PBEsol ΔSCF on r2SCAN+rVV10 geometries predicts that a surface W atom (bonded to 10 W, and to 2 C and W of the adsorbate; 0.1 Å above the adsorbate-free surface's top heavy atom) beside intact adsorbed W(CO)6 on clean (110) surface of tungsten (coverage = 0.88/nm2) (remark: its lab check passed, but had no case like this; partly dissociated, with a bond stretched by over 18%; at best metastable, as a reacted form is lower) has a W 4f7/2 BE (vs. EF, one-point calibration to experiment) of 31.44 eV and a W 4f7/2 core-level shift with respect to the substrate line of 0.05 eV.